DFT results

crystal  case  theory  remark  result
the reaction CH3N* → CH2N* + H* on Si-terminated TaSi2(10-12)  -  RPBE//rev-vdW-DF2  the surface itself rearranges  energy barrier for the surface reaction from the adsorbed initial state 1.17 eV
α-germanium monotelluride  F substituting for Te (F(Te)), with the pure elements as reservoirs  rev-vdW-DF2 with HSE06 band edges  not checked against measurements  defect formation enthalpy with the Fermi energy at midgap -1.50 eV; lowest-formation-energy charge state at midgap 1 e
gas-phase reaction MoOF4 + SiF(OH)(OSiH3)2 → MoO(OSiF(OSiH3)2)F3 + HF  second reactant: a molecular model of a silanol beside a fluoride; surface modeled: silica  PW6B95-D3(BJ)//ωB97X-D3(BJ)  not checked against measurements; the new group bends back onto the metal, which a surface may not allow  enthalpy change of the reaction at 298 K -13.4 kJ mol⁻¹
[Ga(C4H5NO2)(OH)(H2O)4]²⁺ complex in water  octahedral, singlet, ligand bound by 1 carbonyl O, protonated at amide N; ligand, in any protonation state: succinimidate  ωB97M-V/SMD//B3LYP-D4 with no outer waters  -  ε_HOMO -10.769 eV; LUMO energy (may be a diffuse state) 0.233 eV; continuum solvation energy -937.1 kJ mol⁻¹; μ (center-of-mass origin) 20.04 D
an O vacancy near the interface of amorphous Al2O3 on amorphous SiO2  0.5 Å into the amorphous Al2O3 from interface 2, at a site bonded to 3 Al  HISS  one site in one model; a metastable level in HSE06; includes a wider rearrangement of the stack; not converged with the cell's size; a lower structure may be missing; the same calculation in HSE06 missed its lab check  Fermi level above the amorphous Al2O3 VBM at which charge states +2 and +1 have equal formation energy 4.57 eV
P42/nmc-phase HfO2 whose cation sites are 6.25% Sc and whose O sites are 1.56% vacant, the vacancies compensating the dopant  clamped to the polar phase's (001) plane at 0% biaxial strain, in its own lowest orientation, one quasi-random Hf30Sc2O63 cell  r²SCAN+rVV10  not checked against measurements; the tetragonal cell is distorted, and is tetragonal only on average  computed E_gap (counting any defect levels) 4.49 eV
two-atom system of uncharged Ir and Tl in free space  lowest electronic state found, relative to the separate atoms  scalar-relativistic ωB97M-V  not checked against measurements; lacks spin-orbit coupling, which matters here  energy relative to the separated atoms at R = 1.2 Å 149.6 eV; energy relative to the separated atoms at R = 1.3 Å 97.10 eV; energy relative to the separated atoms at R = 1.4 Å 62.91 eV; energy relative to the separated atoms at R = 1.5 Å 40.51 eV; energy relative to the separated atoms at R = 1.6 Å 25.80 eV; energy relative to the separated atoms at R = 1.8 Å 9.751 eV
an isolated pair of neutral Cs and Lu atoms  lowest electronic state found, relative to the separate atoms  scalar-relativistic LDA  not checked against measurements  energy relative to the separated atoms at R = 0.4 Å 8357.1 eV; energy relative to the separated atoms at R = 0.45 Å 5746.5 eV; energy relative to the separated atoms at R = 0.5 Å 4085.0 eV; energy relative to the separated atoms at R = 0.6 Å 2218.6 eV; energy relative to the separated atoms at R = 0.7 Å 1259.6 eV; energy relative to the separated atoms at R = 0.8 Å 743.4 eV
N2H4* → 2 NH2* on F-precovered Mo(110) (7.1 F/nm²)  1.12 nm² cell  optB88-vdW//rev-vdW-DF2  the same calculation in rev-vdW-DF2 missed its lab check on clean surfaces' barriers; the layer rearranges into a higher form than its reference, and a lower one may exist  energy barrier for the surface reaction from the adsorbed initial state 0.45 eV; Ea,rev (from separately adsorbed products) 2.53 eV; TS energy shift, covered minus clean surface, gas-referenced 0.10 eV
clean Ru(0001) surface  reaction Hf(OtBu)4 → Hf(OtBu)3* + OtBu* (Hf(OtBu)4 = tetrakis(tert-butoxo)hafnium) at a full inhibitor layer of butylphosphonic acid (bound by BuPO3H2 → PC4H10O3* + ½ H2; 5.7 per nm²), less one molecule per cell,, 1.57 nm² cell, gas at 10 Pa  transition-state theory on r²SCAN+rVV10  not checked against measurements; a surface atom is drawn up, over an unknown barrier; from a constrained structure, not a true saddle; the reference layer relaxed to a lower form; with estimated vibrations  lg(A/s⁻¹) for the forward reaction of the adsorbed reactant, T = 250 °C 11.8; decadic logarithm of the rate coefficient in s⁻¹ for reaction out of the adsorbed state at 250 °C -61.3
AlN(0001) with a mixed 3:1 NH2:NH3 termination, one group on every top Al atom  RuO4 adsorbed, 1.00 nm² cell  optB88-vdW//r²SCAN+rVV10  not checked against measurements; the polar slab has an unscreened field  molecular adsorption energy (negative if bound) -0.54 eV
pristine RuAl(110)  surface Ru atom (bonded to 6 Al and 4 Ru, and to Cl of the adsorbate; 0.1 Å above the adsorbate-free surface's top heavy atom; one of 4 alike) beside intact adsorbed ZrCl4, coverage 1.00 per nm²  r²SCAN ΔSCF on r²SCAN+rVV10 geometries  its lab check passed, but had no case like this; its calibration, in a metal, may not carry over  Ru 3d5/2 core-level binding energy relative to EF (calibrated against one experimental peak) 278.59 eV
gaseous Al(SiH3)3  name: tris(silyl)aluminium  ωB97M-V//ωB97X-D3(BJ)  not checked against measurements  VIE 9.13 eV; adiabatic IE 8.28 eV; vertical EA 1.12 eV; AEA 1.45 eV; vertical electron detachment energy of the anion 2.03 eV
two-atom system of uncharged He and Zn in free space  lowest electronic state found, relative to the separate atoms  scalar-relativistic PBE0  not checked against measurements  energy relative to the separated atoms at R = 1.2 Å 5.830 eV; energy relative to the separated atoms at R = 1.3 Å 4.179 eV; energy relative to the separated atoms at R = 1.4 Å 3.082 eV; energy relative to the separated atoms at R = 1.5 Å 2.322 eV; energy relative to the separated atoms at R = 1.6 Å 1.776 eV; energy relative to the separated atoms at R = 1.8 Å 1.061 eV
aqueous cleavage of the Si-N bond of SiCl(OH)2-NHSiH3 (a cluster model of nitride with leftover Cl) by water (helped by H3PO4)  3 further explicit waters, etchant at 1 mol/L, associative path  ωB97M-V/C-PCM//B3LYP-D4  this method missed its lab check; the change with temperature is unreliable; ωB97M-V's Si-N barriers are far below those from measured etch rates  log10 of the pseudo-first-order Eyring rate constant per bond in s⁻¹ at 80 °C and 1 mol/L etchant 3.9; log10 of the pseudo-first-order Eyring rate constant per bond in s⁻¹ at 160 °C and 1 mol/L etchant 3.5
gas-phase dissociative electron attachment e⁻ + SnMe3(OAc) → SnMe2(OAc) + CH3⁻  -  B2GP-PLYP-D3(BJ)//ωB97X-D3(BJ)  not checked against measurements  0 K thermochemical threshold energy 2.97 eV